DFT results

formula & space group & system & functional & remark & result \\
\hline
monoclinic hafnium(IV) oxide & #14 & Tc on the Hf site, net spin 2 μB at charge -1 and 1 μB at charge -2 & HSE06 & the host also self-traps holes; such energies were too low in their lab check & vertical emission energy for radiative hole capture at charge state -2 4.02 eV; E$_{opt}$ (vertical), hole photoionization to the valence band from charge -1 5.71 eV \\
interstitial hydrogen near the interface between Si$_{4}$O$_{5}$N$_{2}$ and Si(001) & - & bonded to 1 N (charge +1) or 1 Si (charge -1), 0.5 Å into Si from interface 2 & HSE06 & one site in one model; its depth differs with its charge; this method missed its lab check; includes rebonding & ΔQ (+1/-1) 5.6 amu^½ Å \\
amorphous SiO2 with 4.1 OH per nm² & - & reaction O-H* + AlMe2(OiPr) → O-AlMe2* + iPrOH (AlMe2(OiPr) = isopropoxodimethylaluminium) at a full inhibitor layer of (dimethylamino)trimethylsilane (bound by SiMe3(NMe2) + H* → SiC3H9* + C2H7N; 2.8 per nm²), less one molecule per cell,, 1.45 nm² cell & r2SCAN+rVV10 & not checked against measurements; from a constrained structure, not a true saddle; one patch of a glass that a learned potential made; the slab has a lower form; the true top may be higher & transition-state level, with the zero of energy at the separated reactants -0.79 eV; activation barrier from the adsorbed state 0.32 eV \\
interstitial H near the interface of SiO$_{2}$ on the polar faces of 4H-SiC & - & 1.0 Å into the 4H-SiC from interface 1, the Si face, (0001), of 4H-SiC against SiO2, bonded to 1 C + 1 Si at charge +1, bonded to 3 Si at charge -1 & HSE06 & one site in one model; this method missed its lab check & one third of the trace of the 29Si hyperfine tensor A, atom with the most spin, charge state 0 -316.0 MHz \\